formula & symmetry & measured & functional & result \\
\hline
LaBi3Se4 & Pm-3m & - & DFT (LDA) & ρ 8.068 g/cm³; mean NN distance 3.030 Å; cell length a 6.061 Å; average distance from Bi to its 6 nearest neighbors 3.030 Å \\
titanium tetrachloride & No. 13 & TiCl4 (P21/c): density = 2.0279 g/cm³ (solid at the triple point) & PBE+D3(BJ) & ρ 2.561 g/cm³; mean NN distance 2.258 Å; cell length a 6.091 Å; cell length b 7.184 Å; cell parameter along the c axis 5.910 Å; β angle of the conventional unit cell 108.0 deg \\
Y2LuLaO6 & No. 8 & - & DFT-r2SCAN & ρ 6.934 g/cm³; mean NN distance 2.258 Å; cell length a 13.35 Å; cell length b 3.646 Å; cell parameter along the c axis 6.553 Å; β angle of the conventional unit cell 118.0 deg \\
PdSn3Cd4Li8 & No. 221 & - & DFT-PBEsol & ρ 5.861 g/cm³; mean NN distance 2.759 Å; cell length a 6.497 Å; average distance from Pd to its 8 nearest neighbors 2.704 Å; average distance from Sn to its 8 nearest neighbors 2.851 Å \\
hafnium germanate & No. 13 & - & DFT-PBE & ρ 6.986 g/cm³; mean NN distance 1.931 Å; cell length a 5.457 Å; cell length b 5.475 Å; cell parameter along the c axis 5.698 Å; β angle of the conventional unit cell 118.4 deg \\
zirconium germanate & No. 14 & - & DFT-PBEsol & ρ 6.189 g/cm³; mean NN distance 1.900 Å; cell length a 4.979 Å; cell length b 4.911 Å; cell parameter along the c axis 5.050 Å; β angle of the conventional unit cell 98.01 deg \\
Ge2BiSb3Te2Se6 & No. 8 & - & DFT-PBEsol & ρ 6.121 g/cm³; mean NN distance 2.685 Å; cell length a 12.79 Å; cell length b 5.816 Å; cell parameter along the c axis 11.51 Å; β angle of the conventional unit cell 113.4 deg \\
Hg2Pt3PdTe6 & No. 164 & - & DFT-PBEsol & ρ 10.68 g/cm³; mean NN distance 2.672 Å; cell length a 7.909 Å; cell parameter along the c axis 5.337 Å; average distance from Pt to its 6 nearest neighbors 2.699 Å; average distance from Pd to its 6 nearest neighbors 2.724 Å \\